{"formula": "Al on Si's site near the interface of SiO2 on the polar faces of 4H-SiC", "case": "1.3 Å into the amorphous SiO2 from interface 2, the C face, (000-1), of 4H-SiC against SiO2, at a site bonded to 1 C + 3 O", "xc": "HISS", "remark": "one site in one model; shallow levels aren't counted", "lowest-formation-energy charge state with the Fermi level at the valence band edge of 4H-SiC [e]": 1, "equilibrium defect charge with EF aligned to the bottom of the conduction band of 4H-SiC [e]": -1}